Calculated properties

La2Zr2O5SeS in Cmcm / r²SCAN / elastic shear modulus 51 GPa / Young modulus 135 GPa
YbMn2AsN in Cmcm / r²SCAN / elastic shear modulus 55 GPa / Young modulus 135 GPa
BaHf2SnS6 in P21/m / r2SCAN+rVV10 / elastic shear modulus 30 GPa / Young modulus 71 GPa
Lu2Mg2O5 in Cmcm / r²SCAN / elastic shear modulus 93 GPa / Young modulus 232 GPa
Cs2HfSBr4 in P4/mmm / r2SCAN+rVV10 / elastic shear modulus 12 GPa / Young modulus 30 GPa
Nb2AsSe2 in P63/mmc / r²SCAN / elastic shear modulus 29 GPa / Young modulus 73 GPa
SnGe5 in P-1 / r2SCAN+rVV10 / elastic shear modulus 48 GPa / Young modulus 115 GPa
Pd5AlI2 in I4/mmm / r²SCAN / elastic shear modulus 19 GPa / Young modulus 46 GPa
AcSb in Fm-3m / r2SCAN+rVV10 / elastic shear modulus 33 GPa / Young modulus 82 GPa
NaCuO2 in P21/c / r2SCAN+U+rVV10 / elastic shear modulus 47 GPa / Young modulus 118 GPa
Ta14Te7Se19 in P1 / r²SCAN / elastic shear modulus 38 GPa / Young modulus 92 GPa
Sc2MoSi2 in P4/mbm / r²SCAN / elastic shear modulus 94 GPa / Young modulus 229 GPa
LuMo(PO4)3 in R3c / r²SCAN / elastic shear modulus 23 GPa / Young modulus 65 GPa
BiNb3O10 in P-1 / r²SCAN / elastic shear modulus 63 GPa / Young modulus 159 GPa
Li3La4ZnSbO4Te3 in Cm / r²SCAN / elastic shear modulus 35 GPa / Young modulus 87 GPa
CsSc3Zr4N8 in P3m1 / r²SCAN / elastic shear modulus 108 GPa / Young modulus 270 GPa
Sr6La6RhPd24Zn8 in Pm-3m / r²SCAN / elastic shear modulus 35 GPa / Young modulus 93 GPa
NiZnSi in P4/nmm / r²SCAN / elastic shear modulus 47 GPa / Young modulus 126 GPa
(C16H17ONSe)(C16H17O2N) in P1 / r2SCAN+D4 / elastic shear modulus 5 GPa / Young modulus 13 GPa
IrPt3Si2 in P-4m2 / GGA-PBEsol / elastic shear modulus 93 GPa / Young modulus 247 GPa
FeTiMo15S31 in P1 / r²SCAN / elastic shear modulus 28 GPa / Young modulus 70 GPa
NiTe2O5 in C2/c / r2SCAN+U / elastic shear modulus 23 GPa / Young modulus 58 GPa
HgCdF4 in P4/mmm / r2SCAN+rVV10 / elastic shear modulus 28 GPa / Young modulus 77 GPa
PbAl4O8 in C2/m / r²SCAN / elastic shear modulus 83 GPa / Young modulus 212 GPa